compound & symmetry & theory & theoretical VBM–CBM gap [eV] \\
\hline
trigonal HfNi2P2 & P-3m1 & LDA & 0.00 \\